Computed values

At the DFT (PBEsol) level, a (110)-oriented α-CsCl surface [No. 221] (slab thickness = 17.2 Å) shows a surface energy σ of 0.17 J m⁻².
According to LAK, tetragonal Ga₄SbAs₂P [No. 111] has a calculated E_gap of 0.66 eV.
At the PET-MAD-S 1.6 (machine-learned potential) level, cubic AuAlGa [No. 216] shows a longitudinal acoustic velocity (polycrystalline average) of 3.914 km/s, a transverse wave speed cT in a polycrystalline solid of 1.770 km/s and a Debye temperature from elastic constants of 224.9 K.
At the DFT (PBEsol) level, a (110)-oriented B2 FeCo surface (slab thickness = 9.9 Å) shows a mean distance to the closest neighbouring atom of 2.385 Å, a distance between the top and bottom atomic planes of the slab of 7.968 Å and a shortest interatomic distance of 2.324 Å.